formula  system  theory  remark  result
a regular Hf-O bond near the interface of amorphous HfO2 on amorphous InGaZn4O7  0.9 Å into the amorphous HfO2 from interface 1, total charge 0, reaction: Hf-O + H2 → Hf-H + H-O  HSE06 hybrid DFT  one path at one site in one model; the reactants have a lower arrangement; not checked against measurements  initial-state energy on the reaction path, measured from the bare neutral site and isolated H2 1.15 eV
O vacancy in the vicinity of the a-InGaZnO4/a-Al2O3 interface  1.4 Å into the amorphous Al2O3 from interface 2, total charge 0, reaction: the O vacancy + H2 → 2 H on its cations  HSE06 hybrid DFT  one path at one site in one model; not checked against measurements  initial-state energy on the reaction path, measured from the bare neutral site and isolated H2 0.35 eV; ETS − E(site⁰) − E(H2, gas) 1.71 eV; FS energy referenced to the separated reactants, neutral site and gas-phase H2 -0.32 eV